Calculated properties

Crystal & System & Functional & Remark & Result \\
\hline
CH$_3$ on Al$_3$Ti(110) with Al termination and an Cl precoverage of 10.0 per nm² & A = 1.4 nm² & rev-vdW-DF2 & the surface itself rearranges; the layer rearranges into a lower form than its reference; an adsorbed state may be short-lived; may include a further rebuilding of the surface & shortest C–Al bond length between adsorbate and surface 1.98 Å; length of the C–H bond in the adsorbed state 1.10 Å \\
CH$_2$CCHCC on the Al-terminated (100) surface of NiAl & - & rev-vdW-DF2 & - & shortest C–Al bond length between adsorbate and surface 1.96 Å; longest intra-adsorbate C-C bond length 1.47 Å; longest C-H bond length in the adsorbate 1.10 Å \\
CH$_3$NC(CH$_3$)NCH$_2$ on the Al-terminated (10-11) surface of Ni$_2$Al$_3$ & - & rev-vdW-DF2 & - & shortest C–Al bond length between adsorbate and surface 2.06 Å; shortest N–Al bond length between adsorbate and surface 1.95 Å; longest C-N bond length in the adsorbate 1.47 Å; C–C bond length in the adsorbate 1.50 Å \\